Simulation summary

We ran DFT-HSE06 on CrO6Rh3 in R-3, No. 148 and found that its computed energy band gap is 2.99 eV.

When As2GaGe2LiSi5 in P3m1, No. 156 is calculated with r²SCAN+rVV10, the computed energy band gap is 0.00 eV.